Formula & Space group & Functional & Formation energy [eV/atom] \\
\hline
CsBiS2 & R-3m & vdW-DF-C09 & -1.1 \\